DFT results

Within r²SCAN, Ca$_2$Ge$_3$O$_8$ (C2/m) is found to have a formation energy of -2.40 eV per atom.